First-principles data

formula & space group & case & method & remark & E$_{surf}$ [J m⁻²] & experiment \\
\hline
rhombohedral BiFeO3 & R3c & (0001) surface & r²SCAN & may be polar & 1.02 & - \\
Bi$_{3}$Li$_{3}$Si$_{2}$O$_{10}$(011) slab & No. 7 & - & r²SCAN & - & 0.57 & - \\
CdZn$_{2}$S$_{3}$ (cadmium zinc sulfide) & No. 36 & (100) facet & r²SCAN & - & 0.47 & - \\
tetragonal barium tungstate(001) slab & - & - & r²SCAN & - & 0.44 & - \\
intermetallic Mg$_{2}$Rh$_{3}$Sn(131) slab & No. 65 & - & r²SCAN & - & 1.66 & - \\
alpha-Zr & P63/mmc & (11-23) surface & r²SCAN & - & 1.93 & Zr (α (hcp), P63/mmc): mean surface energy = 1.9 J/m² \\
intermetallic ScNiSn(10$\bar{1}$2) slab & No. 190 & non-spin-polarized & r²SCAN & - & 1.34 & - \\
intermetallic TiMnIr$_{2}$(101) slab & No. 123 & - & r²SCAN & - & 2.62 & - \\
intermetallic GdYAl$_{4}$(210) slab & No. 216 & - & r²SCAN & - & 1.46 & - \\
TaTe$_{4}$ (tantalum tetratelluride) & No. 124 & (100) facet & r2SCAN+rVV10 & - & 0.24 & - \\
intermetallic Ti$_{5}$VRh$_{6}$(123) slab & No. 71 & - & DFT-LDA & - & 2.39 & - \\
BiAlB$_{2}$O$_{6}$(10$\bar{1}$4) slab & No. 148 & - & r²SCAN & - & 0.63 & - \\
MgCu$_{2}$SiTe$_{4}$(001) slab & No. 121 & - & r2SCAN+rVV10 & may be polar & 1.00 & - \\
KSrTa$_{2}$O$_{6}$ (potassium strontium tantalum oxide) & No. 123 & (201) facet & GGA-PBEsol & - & 1.20 & - \\
Sc$_{8}$Ti$_{9}$PtB$_{36}$ (scandium titanium platinum boride) & No. 166 & (10$\bar{1}$1) facet & r²SCAN & - & 3.10 & - \\
PdHgP$_{2}$O$_{7}$(100) slab & No. 15 & - & r²SCAN & may be polar & 1.25 & - \\